Formula	Symmetry	Functional	Result
PbSbO3Cl	R-3	HSE06+D3	volume 19.2 A^3/atom
fourfold vacancy beside Nb and Mg in HfO2 at Δμ(O) = −4 eV	-	VASP (PBEsol, Makov-Payne)	first-electron trap depth 1.52 eV; first-electron lattice relaxation energy E_rel 0.932 eV; U_eff 0.496 eV